A free-standing 2D crystal of MoSe₂ (uniaxial ΔL/L_0 = +1% along the in-plane direction orthogonal to a shortest lattice vector) was studied in GFN1-xTB (tight binding), where its strain energy equals 0.741 meV/atom and its uniaxial stress (tension positive) equals 0.715 N/m.
W3MoO12 [Pmm2] (-2.4% biaxial strain in the (001) plane, other dimensions held) was studied in MACE-MPA-0 (machine-learned potential), where its strain energy equals 25.89 meV/atom and its mean in-plane stress (negative in compression) equals -12.35 GPa.
high-temperature clinoenstatite (MgO₃Si) ((001) biaxial strain, ε = -1.5%) was studied in rigid-ion Morse (force field), where its strain energy equals 2.504 meV/atom and its mean in-plane stress (negative in compression) equals -2.520 GPa.
Within PET-MAD-S 1.6 (machine-learned potential), Co₂CuGaO₄ [C2/m] ((100) biaxial strain, ε = +2.4%) is found to have a strain energy of 12.53 meV/atom and a mean in-plane stress (negative in compression) of 7.824 GPa.
ordered Ga₀.₇₅Al₀.₂₅Sb [Amm2] (ε_[010] = -2%, uniaxial) was studied in PBE, where its strain energy equals 2.698 meV/atom and its applied uniaxial stress (σ > 0 for tension) equals -1.496 GPa.
Within PBE, AgAsHgS₃ [Cc] ((010) biaxial strain, ε = +0.8%) is found to have a strain energy of 0.423 meV/atom and a mean in-plane stress (negative in compression) of 0.412 GPa.
ordered Sn₀.₂₅Si₀.₂₅Ge₀.₅ [Cm] ((001) biaxial strain, ε = -1%) was studied in GFN1-xTB (tight binding), where its strain energy equals 1.765 meV/atom and its mean in-plane stress (negative in compression) equals -1.121 GPa.
Ag₃Ni₃Sn₂ [Amm2] ((001) biaxial strain, ε = -3%) was studied in PET-OMat-S (machine-learned potential), where its strain energy equals 8.694 meV/atom and its mean in-plane stress (negative in compression) equals -2.844 GPa.
Within MACE-MPA-0 (machine-learned potential), Mg2SnGeO6 [R3] (-1.6% uniaxial strain along [1-100]) is found to have a strain energy of 2.084 meV/atom and an applied uniaxial stress (σ > 0 for tension) of -3.826 GPa.
Within MEAM (force field), B2 AlPd [Pm3̄m] ((110) biaxial strain, ε = +1%) is found to have a strain energy of 1.777 meV/atom and a mean in-plane stress (negative in compression) of 2.104 GPa.
Within PET-OMAD-S+D3(BJ) (machine-learned potential), ordered InGa₀.₅Al₀.₅O₃ [Cm] (ε_[010] = -0.8%, uniaxial) is found to have a strain energy of 0.449 meV/atom and an applied uniaxial stress (σ > 0 for tension) of -1.593 GPa.
Within PBE, Ge5Si11 [Pm] (-1% biaxial strain in the (010) plane) is found to have a strain energy of 2.818 meV/atom and a mean in-plane stress (negative in compression) of -2.011 GPa.
epsilon-MoO₃ (ε_[010] = +1.6%, uniaxial) was studied in rVV10, where its strain energy equals 2.156 meV/atom and its applied uniaxial stress (σ > 0 for tension) equals 3.422 GPa.
O₉Pb₃SnTi₂ [Cm] (ε_[001] = -2%, uniaxial) was studied in MACE-MPA-0 (machine-learned potential), where its strain energy equals 1.498 meV/atom and its applied uniaxial stress (σ > 0 for tension) equals -1.673 GPa.
Sc5Al2P7 [C2/m] (-2% biaxial strain in the (010) plane) was studied in PET-OMAD-S (machine-learned potential), where its strain energy equals 11.93 meV/atom and its mean in-plane stress (negative in compression) equals -5.699 GPa.
C₂GaV [P3m1] ((0001) biaxial strain, ε = +1.2%) was studied in PET-MAD-S 1.6 (machine-learned potential), where its strain energy equals 4.050 meV/atom and its mean in-plane stress (negative in compression) equals 4.427 GPa.
Within rev-vdW-DF2, Se₄SnW [P6̄m2] ((0001) biaxial strain, ε = +2.4%) (remark: doubtful) is found to have a strain energy of 9.713 meV/atom.
Bi₂Ge₂Te₅ [Cm] (+3% biaxial strain in (010), no Poisson relaxation) was studied in PBE, where its strain energy equals 8.213 meV/atom and its mean in-plane stress (negative in compression) equals 1.256 GPa.
A15 PtV₃ ((110) biaxial strain, ε = +1.5%) was studied in SevenNet-0 (machine-learned potential), where its strain energy equals 0.128 meV/atom and its mean in-plane stress (negative in compression) equals 2.284 GPa.
Within LDA, O₆Si₂Zr [C222] ((001) biaxial strain, ε = -1.2%) is found to have a strain energy of 1.579 meV/atom and a mean in-plane stress (negative in compression) of -1.120 GPa.
Al₃In₂N₇Sc₂ [R3m] ((0001) biaxial strain, ε = -3%) was studied in SevenNet-0 (machine-learned potential), where its strain energy equals 26.15 meV/atom and its mean in-plane stress (negative in compression) equals -13.84 GPa.
Within PBEsol, AgGaSeTe [P3m1] (-1.6% uniaxial strain along [0001]) (remark: doubtful) is found to have a strain energy of 0.983 meV/atom.
SrCaF4 [R-3m] (+3% biaxial strain in the (0001) plane) was studied in PBEsol, where its strain energy equals 9.473 meV/atom and its mean in-plane stress (negative in compression) equals 3.377 GPa.
Within LDA, GeO₃Pb [Cm] (ε_[100] = +2%, uniaxial) is found to have a strain energy of 0.331 meV/atom and an applied uniaxial stress (σ > 0 for tension) of 0.827 GPa.